DFT results

[r2SCAN+U] Mg4Ni2TcO8 (Pmmn, No. 59): net magnetization = 0.00 μB per atom
[r²SCAN] Ni2CuSi2 (Pmc21, No. 26): D_calc = 6.71 g/cm³, energy relative to the most stable decomposition products = 27 meV per atom, E_coh = 4.86 eV per atom, density of states at the Fermi energy = 0.30 per eV per atom